Computed values

| Compound | Space group | System | Functional | Work function [eV] |
|---|---|---|---|---|
| SiTe2 | - | In substituting for Si in a sheet, 8.33% In | LDA | 4.98 |
| monoclinic IrCoGeSi | P2_1 | (1 0 0)-oriented surface, thickness t = 9.4 Å | optB88-vdW | 4.62 |
| rhombohedral Nb2WMo2 | R-3m | (0001)-oriented surface, thickness t = 9.2 Å | optB86b-vdW | 4.13 |
| ruthenium metal (Ru) | - | (001) slab, t ≈ 10 Å, outermost Ru atoms replaced with Cu | LDA | 4.72 |